## ZrNbTa2Ge2 (P4mm)
LDA (VWN) results
theoretical Eg: 0.00 eV

## Ag1 Cu1 Hg1 Si1 Te4 (I-4)
HSE results
highest zone-center phonon frequency of the computed cell: 359.0 1/cm
enthalpy of mixing ΔH_mix from the I-42m end members Cu2HgSiTe4 and Ag2HgSiTe4: 1.838 meV per atom

## Co1 Na2 O2 (R-3m)
r2SCAN+rVV10 results
remark: doubtful: it includes the strain energy of another functional's geometry
formation enthalpy: -1.17 eV/atom

## CaAuAl6 (P4/mmm)
r²SCAN results
basal-plane ρe-ph at 300 K: 9.668 μΩ·cm
phonon resistivity ρph parallel to c at T = 300 K: 16.87 μΩ·cm
electron-phonon coupling parameter: 0.187
average distance an electron travels between collisions at 300 K: 24.89 nm

## KBaV2O6 (Fm-3m)
GGA-PBEsol results
formation enthalpy: -2.53 eV/atom

## Cs2Cu2SSe (Amm2)
HISS+SOC results
theoretical Eg: 3.01 eV

## Au2 Nb1 (P6/mmm)
GGA-PBEsol results
electronic density of states near the Fermi level (within about 0.2 eV): 0.326 states/eV per atom
average vF: 5.987 10⁵ m/s

## B1 O4 Ta1 (F-43m)
HSE results
theoretical Eg (direct): 6.412 eV

## manganese disulfide (MnS2) (R-3m), under biaxial strain of +3.6% in the (0001) plane
r2SCAN+rVV10 results
net spin moment: 1.00 μ_B/atom

## Tl3VSe2S2 (Fmm2)
vdW-DF2 results
atomic volume: 32.2 Å³/atom

## ReFePt (P3m1)
PET-OMat-S (machine-learned potential) results
remark: not the ground state
stiffness matrix element C44: 99.55 GPa
Poisson's ratio (Voigt–Reuss–Hill average): 0.217
polycrystalline P-wave velocity: 3.924 km/s
aggregate shear-wave velocity VS: 2.358 km/s
Debye temperature derived from elastic moduli: 321.1 K

## Mo1 Ta3 (Cmcm), in the unit cell of V3Mo
r²SCAN results
electronic density of states near the Fermi level (within about 0.2 eV): 0.738 states/eV per atom

## As2 Cs2 K2 Zn1 (R-3m)
GGA-PBEsol results
K0: 14 GPa

## B2 PdAl, under biaxial strain of +1.2% in the (001) plane
GGA-PBEsol results
remark: doubtful: the k-mesh, or the interpolation on it, may be too coarse
energy relative to the unstrained structure: 0.857 meV per atom
mean in-plane stress σ∥ (positive = tensile): 1.159 GPa

## In1 Pd1 Sn1 (Cmmm)
PET-MAD-S 1.6 (machine-learned potential) results
arithmetic mean of the Voigt and Reuss shear moduli: 24.50 GPa
Young's modulus E in the Hill approximation: 65.77 GPa
Poisson's ratio (Voigt–Reuss–Hill average): 0.342
polycrystalline P-wave velocity: 3.412 km/s
aggregate shear-wave velocity VS: 1.671 km/s
Debye temperature derived from elastic moduli: 201.1 K

## In1 Sc1 Se3 (P21/m)
r²SCAN results
harmonic mean of the directional hole effective masses: 0.463 m_e
arithmetic mean of the Voigt and Reuss shear moduli: 13.17 GPa
Young's modulus E in the Hill approximation: 34.33 GPa
Poisson's ratio (Voigt–Reuss–Hill average): 0.303
polycrystalline P-wave velocity: 3.149 km/s

## Rb1 Te2 Y1 (P-3m1)
r²SCAN results
atomic volume: 38.0 Å³/atom

## As2 Ba1 O8 Zr1 (P-3m1)
GGA-PBEsol results
lowest q = 0 optical phonon frequency ν_opt (minus sign if imaginary): -52.62 1/cm
average high-frequency dielectric constant: 3.394
directionally averaged long-wavelength refractive index: 1.842
Δn (ne − no): -0.018

## Ge1 Si1 Sn2 (R3m)
r²SCAN results
lattice parameter a: 4.292 Å
c: 42.27 Å
mass per unit volume: 4.995 g/cc
mean nearest-neighbour distance: 2.579 Å

## P2 Sc1 Zr1 (P4/mmm)
GGA-PBEsol results
intrinsic resistivity at 300 K: 17.1 μΩ·cm

## w-boron nitride
LDA results
theoretical Eg: 5.10 eV
lab value: BN (hexagonal, P63/mmc): band gap = 6.4 eV (approximate)

## Br1 I2 Lu1 (P21/m), under biaxial strain of +1.5% in the (010) plane
HSE06+D3(BJ) results
atomic volume: 35.1 Å³/atom

## Au5 Ni1 Pd2 (C222)
PET-OMat-S (machine-learned potential) results
arithmetic mean of the Voigt and Reuss shear moduli: 31.15 GPa
Young's modulus E in the Hill approximation: 87.39 GPa
highest zone-center phonon frequency of the computed cell: 184.9 1/cm
enthalpy of mixing ΔH_mix from the I4/mmm end members Ni3Pd and Au3Pd: 41.64 meV per atom
Poisson's ratio (Voigt–Reuss–Hill average): 0.403
polycrystalline P-wave velocity: 3.465 km/s

## Al2 Ca1 Se4 (I-4)
SOGGA results
remark: doubtful: it relaxed to a cell whose proportions differ from the given one's by over 8%
εs: 11.2

## tungsten monohydride (WH) (P63/mmc), under biaxial strain of -1.5% in the (0001) plane
r²SCAN results
remark: without LO-TO splitting
ω_max(Γ): 1071 1/cm

## ScZnRhO4 (Imma), +1.5% biaxial strain in the (100) plane, other dimensions held
r²SCAN results
remark: doubtful
average high-frequency dielectric constant: 5.427
directionally averaged long-wavelength refractive index: 2.329

## Hg1 N2 (C2/m)
GGA-PBEsol results
lowest q = 0 optical phonon frequency ν_opt (minus sign if imaginary): -43.65 1/cm

## In1 S1 Sb1 Se2 (P3m1), +1.5% [11-20]/[1-100] shear strain
PET-OMAD-S+D3(BJ) (machine-learned potential) results
energy relative to the unstrained structure: 0.507 meV per atom
tangential stress: 0.451 GPa

## SrAlSnH (P3m1)
HSE results
remark: without LO-TO splitting
ω_max(Γ): 1329 1/cm

## Ag3 Cd1 Pt6 (Pm), under biaxial strain of +1.5% in the (010) plane
PET-OMAD-S (machine-learned potential) results
lowest q = 0 optical phonon frequency ν_opt (minus sign if imaginary): 30.95 1/cm

## Ni1 Pd1 Si2 (Pmn21)
GGA-PBEsol results
electronic density of states near the Fermi level (within about 0.2 eV): 0.291 states/eV per atom
arithmetic mean of the Voigt and Reuss shear moduli: 69.87 GPa
Young's modulus E in the Hill approximation: 185.1 GPa
Poisson's ratio (Voigt–Reuss–Hill average): 0.325
polycrystalline P-wave velocity: 6.228 km/s
aggregate shear-wave velocity VS: 3.174 km/s

## Mg1 S4 Si1 Tl2 (I-42m), in the unit cell of K2MgSiS4
r2SCAN+D3(BJ)-ATM+SOC results
theoretical Eg: 0.91 eV